DFT results

Formula & Symmetry & Case & lab value & Theory & Result \\
\hline
epsilon-bismuth oxide & No. 56 & uniaxially strained by +2% along [100] & unstrained Bi2O3 (β, tetragonal, P-421c): band gap = 2.58 eV & HSE06 & calculated direct band gap 3.237 eV; 50th-percentile optical transition energy 7.058 eV \\
Na2CdGeSe3Te & No. 8 & - & - & PBEsol & atomic volume 27.5 Å^3/atom \\
HfZrTi2Se8 & - & sheet, +0.5% uniaxial strain in its plane, at right angles to a shortest lattice vector & - & HSE06 & ionisation energy 5.81 eV \\
Al3B4N6As & No. 160 & (0001) biaxial strain, ε∥ = +1.6%, ε⊥ = 0 & - & TPSS & density of states within about 0.4 eV of the Fermi energy 0.057 states/eV per atom; strain energy 6.672 meV atom⁻¹; average in-plane stress (tensile positive) 7.144 GPa \\